Calculated properties

Within r²SCAN, Pd5PtAl6 (Immm) is found to have a formation energy of -0.92 eV/atom. LaNiRhSnP (P4/nmm) was studied in r²SCAN, where its formation energy equals -0.94 eV/atom.